We ran r2SCAN on chlorine in an interstitial position in ordered Ga$_{0.25}$Al$_{0.75}$P in P$\bar{4}$3m (atomically ordered alloy) and found that its QTAIM charge of the Cl atom with the defect in the +1 charge state is -0.77 e and its QTAIM charge of the Cl atom with the defect in the -1 charge state is -1.01 e.
When an antiparallel bilayer of MoGe2N4 in AbBcBbA CbBaBbC stacking (stacking notation starts at the bottom, capitals mark anions) is calculated with rev-vdW-DF2 (remark: not checked against measurements), the VB edge position relative to E$_{vac}$ on the upper side is -5.683 eV and the vacuum-aligned CBM (top-side vacuum reference) is -4.748 eV.
We ran r²SCAN + Landauer transport on the Co-substituted Σ5 (210)[001] STGB (Ni site) of CsCl-type NiAl (5.45 solute atoms/nm²) (remark: this method missed its lab check on pure metals' clean boundaries; the solute hardly binds there; the solute's site lies off the boundary plane; what a magnetic solute adds depends strongly on the functional; the functionals differ on the solute's moment; may not be converged) and found that its spin-up specific resistance is 1.54 fΩ m² and its specific resistance of the spin-down channel is 3.59 fΩ m².
We ran detailed balance with unit sticking on optB88-vdW//rev-vdW-DF2 on Ni(acac)2 adsorbed on Ni/Si-terminated NiSi(010) (axes b < a < c) (acac: acetylacetonate) (remark: the same calculation in rev-vdW-DF2 missed its lab check on binding energies) and found that its log10 k$_{des}$(200 °C) in s⁻¹ is -20.6, its log10 k$_{des}$(300 °C) in s⁻¹ is -13.6 and its log10 k$_{des}$(400 °C) in s⁻¹ is -8.8.
We ran PW6B95-D3(BJ)//ωB97X-D3(BJ) on the prereaction complex for gas-phase formation of RuH(PH$_2$)(CO)$_3$ from Ru(CO)$_3$ and PH$_3$ by oxidative addition (OA) (singlet state) (remark: not checked against measurements) and found that its ΔH_298 with respect to the isolated reactants is -150.8 kJ/mol.
We ran rev-vdW-DF2 on the reaction (CH3)3CNH2* → CH3C(CH2)(CH3)NH2* + H* on Ru(0001) precovered with 5.9 Cl per nm² (1.02 nm² cell) (remark: this method missed its lab check on clean surfaces' barriers; any barrier to entering the layer is left out) and found that its E$_{TS}$ − E(gas-phase reactant) is -0.39 eV.
When near-interface V_O, SiO$_2$ on Si-strained Si$_{0.5}$Ge$_{0.5}$(001) (5.7 Å into the amorphous SiO2 from interface 1, total charge 0, reaction: Si-Si + HF → Si-F + H-Si) is calculated with r2SCAN (remark: one path at one site in one model; not checked against measurements), the TS energy referenced to the separated reactants, neutral site and gas-phase HF is 1.17 eV and the E$_{FS}$ relative to neutral site + HF(g) is -2.60 eV.
When a Zn atom (bonded to 3 O; 3.43 Å from the defect) at an O vacancy (charge 0; the missing O was bonded to 1 In and 3 Zn; nearest metals Zn at 1.8 Å, Zn at 1.9 Å, In at 2.2 Å, Zn at 2.8 Å and Zn at 3.4 Å) in In-Zn-O in the amorphous phase (In:Zn at. ratio 1:3) is calculated with LAK on r²SCAN geometries (remark: such values missed their lab check; a learned potential made the glass), the ⁶⁷Zn quadrupole coupling constant (C_Q) is 55.0 MHz.
We ran DD-r²SCAN on the scandium–titanium complex ($\mathrm{Sc_{Mg}}$–$\mathrm{Ti_{Mg}}$) in MgO (ground-state configuration in each charge state) (remark: not checked against measurements) and found that its Ω$_{rel}$ for q = +1 with E$_F$ at the valence-band maximum is 8.2 Å3 and its charge-state +1 relaxation volume, Fermi level pinned to the conduction band edge is 18.6 Å3.
We ran harmonic transition-state theory on RPBE//rev-vdW-DF2 on the loss of one N(CH$_3$)$_2$ ligand from Al(N(CH$_3$)$_2$)3Cl* to form Al(N(CH$_3$)$_2$)2Cl* + N(CH$_3$)$_2$* on the Al-terminated Ni$_2$Al$_3$(10$\bar{1}$1) facet and found that its log10(k$_f$/s⁻¹) at 200 °C is 8.4, its log10(k$_f$/s⁻¹) at 300 °C is 9.3, its log10(k$_f$/s⁻¹) at 400 °C is 9.9 and its log10 of the reverse rate coefficient in s⁻¹ per surface site at 300 °C, for unit coverages of the reacting species is -4.0.
We ran r2SCAN on Ta migration by the vacancy mechanism in V2AlC in P63/mmc (on Al's site, paired with a vacancy of Al) (remark: not checked against measurements) and found that its solute–vacancy binding energy (positive = attractive) is 0.01 eV.
We ran a collision-limit estimate on PBE0-D3(BJ) on the gas-phase reaction VCl3(NMe2) → VCl3 + NMe2 (remark: not checked against measurements) and found that its log10 of an upper bound on the high-pressure rate constant in s⁻¹ at 400 °C is -0.4.
We ran r²SCAN ΔSCF on HSE06 geometries on a Ga atom (bonded to 3 N at 1.94 Å; 2.0 Å from the defect's centre; 3.5 Å into the Al0.25Ga0.75N from the interface at the N face (000-1) of GaN) at an N vacancy (charge +1; 4.1 Å into the Al0.25Ga0.75N from the interface at the N face (000-1) of GaN) in a stack of fully strained Al$_{0.25}$Ga$_{0.75}$N epilayer on GaN(0001) (remark: atoms' shifts narrowly missed their lab check; one small model of the interface; the alloy is an ordered stand-in; includes this model's interface dipole) and found that its Ga 2p XPS chemical shift relative to the average binding energy inside defect-free GaN is 0.57 eV.
We ran ωB97M-V/SMD//B3LYP-D4 on the breaking of the Si-N bond of the SiN_x model cluster Si(NH$_2$)$_3$-NHSiF$_3$ by the HF/H$_3$O⁺ pair in water (1 M pre-complexed etchant, +3 explicit H2O, associative route) (remark: this method missed its lab check; in ωB97M-V/SMD it lies below a neighboring minimum, so is no barrier from that side) and found that its Gibbs energy ΔG at 25 °C of transition state 2 (2 hydrogen transfers) referenced to infinitely separated reactants is -67.5 kJ/mol.
When gaseous BMe2(hfac) (name: (hexafluoroacetylacetonato)dimethylborane) is calculated with G0W0@ωB97X-D3(BJ)//ωB97X-D3(BJ), the binding energy of occupied level 13, counted from the highest, with levels of like energy grouped is 16.9 eV, the binding energy of occupied level 14, counted from the highest, with levels of like energy grouped is 17.3 eV, the binding energy of occupied level 15, counted from the highest, with levels of like energy grouped is 17.5 eV, the binding energy of occupied level 16, counted from the highest, with levels of like energy grouped is 17.8 eV, the binding energy of occupied level 17, counted from the highest, with levels of like energy grouped is 18.5 eV and the binding energy of occupied level 18, counted from the highest, with levels of like energy grouped is 19.3 eV.
When the band of the rock of NH2 bonded to Si (the higher in wavenumber of 2 such; 4 modes per cell) at the reacting site after the step N-MoF5* + N2H4 → N-MoF4(NHNH2)* + HF (earlier: MoF6 binds at N-H and loses F as HF; one surface proton had also moved) on NH$_2$/NH-terminated β-Si$_3$N$_4$(0001) (6.0 NH$_2$ nm⁻², 6.0 NH nm⁻²) (cell area 1.5 nm²) is calculated with r²SCAN+rVV10 (remark: such values missed their lab check in r2SCAN+rVV10; the product may have lower forms), the intensity-weighted mean harmonic frequency is 904 cm⁻¹ and the vibrational wavenumber in the harmonic approximation with hydrogen exchanged for deuterium is 733 cm⁻¹.
When a Ga atom (bonded to 5 O; 2.91 Å from the defect) at interstitial H (charge -1; as a hydroxyl; nearest metals Zn at 2.7 Å, Ga at 2.7 Å, Ga at 2.9 Å, In at 2.9 Å and Ga at 3.2 Å) in In-Ga-Zn oxide (amorphous, 1:3:2 metal atomic ratio) is calculated with r2SCAN (remark: such values missed their lab check; a learned potential made the glass; metals trap two of the electrons, and in HSE06 such forms are almost never as stable as charge +1), the ⁷¹Ga quadrupolar coupling constant C_Q is 8.9 MHz and the η$_Q$ is 0.44.
When the carbon–lanthanum complex ($\mathrm{C_{Al}}$–$\mathrm{La_{Al}}$) in corundum (Al$_2$O$_3$) (charge +2, spin 1/2, about C1 symmetry, nucleus: Al with 6 O at 1.84 to 1.97 Å, 3.75 Å from the atom with the most spin) is calculated with r²SCAN on HSE06 geometries, the local spin population from Voronoi analysis is 0.013 electrons.
When a Ge dangling bond with three Ge back-bonds in the near-interface region of Ge(001) covered by SiO$_2$ (at a depth of 1.0 Å in the Ge from interface 2) is calculated with HISS (remark: one site in one model; one charge is only metastable; the same calculation in HSE06 failed its lab check on Si and SiC), the thermodynamic transition level ε(+1/0) relative to the Ge valence band maximum is -0.37 eV.
We ran r2SCAN on a Zn atom (bonded to 4 O; 3.29 Å from the defect) at interstitial H (charge -1; as a hydroxyl; nearest metals Zn at 2.4 Å, Ga at 2.5 Å, Ga at 2.5 Å, Ga at 2.6 Å and Zn at 3.3 Å) in amorphous In-Ga-Zn oxide (In:Ga:Zn = 2:1:3) (remark: such values missed their lab check; a learned potential made the glass; metals trap two of the electrons, and in HSE06 such forms are almost never as stable as charge +1; includes a lasting rearrangement of the glass) and found that its ⁶⁷Zn quadrupole coupling constant (C_Q) is 21.4 MHz and its η$_Q$ is 0.74.
We ran rev-vdW-DF2 on RhCl₃ on Al/Rh-terminated RhAl(110) with 3.0 preadsorbed CH₃CH(CH₂)CH₃ per nm² (in-plane cell area 1.01 nm²) (remark: the layer rearranges into a higher form than its reference, and a lower one may exist; an adsorbed state may be short-lived; it may split as it lands) and found that its minimum adsorbate–surface Rh–Al distance is 2.46 Å, its shortest Rh_ads–Rh_surf distance is 2.86 Å, its minimum adsorbate–surface Cl–Rh distance is 2.40 Å and its max. Rh-Cl bond length (adsorbate) is 2.39 Å.
When diffusion of the O interstitial or interstitialcy along the Σ17 (410)[001] symmetric tilt grain boundary in rock-salt TiN is calculated with r2SCAN (remark: not checked against measurements), the E$_{seg}$ relative to the same defect in bulk TiN (negative = bound) is -6.03 eV.
When a Ga atom (bonded to 5 O; 3.30 Å from the defect) at an O vacancy holding one H (charge -1; as H on metal; the missing O was bonded to 3 Ga; nearest metals Ga at 1.8 Å, Ga at 1.8 Å, Ga at 2.0 Å, Ga at 3.3 Å and Ga at 3.6 Å) in amorphous In-Ga oxide (In:Ga = 1:5) is calculated with HSE06 on r²SCAN geometries (remark: such values missed their lab check; a learned potential made the glass; metals trap two of the electrons, and in HSE06 such forms are almost never as stable as charge +1), the ⁷¹Ga quadrupolar coupling constant C_Q is 7.9 MHz.
We ran r²SCAN+rVV10//rev-vdW-DF2 on CH$_3$CH$_2$I(ads) → CH$_3$CHI(ads) + H(ads) on Mo(110) at a C$_6$H$_6$ precoverage of 1.7 nm⁻² (surface cell area 1.75 nm²) (remark: the same calculation in rev-vdW-DF2 missed its lab check on clean surfaces' barriers; the clean surface's value is doubtful; only an estimate, as no saddle converged; a reactant or product has no intact minimum; the clean surface's cell may differ in width; further bonds break past the saddle) and found that its transition-state energy relative to that on the clean surface, both referenced to the gas phase is -0.03 eV.